First-principles data

PBE+D3(BJ) gives As1 Mg1 P1 Si1 in R3m ((0001) biaxial strain, ε = +3%) (remark: doubtful) an energy relative to the unstrained cell of 9.471 meV/atom.

LDA gives ordered Ta$_{0.5}$Nb$_{0.5}$C in R$\bar{3}$m ((0001) biaxial strain, ε = +1.5%) a strain normal to the (0001) plane of -1.112 %.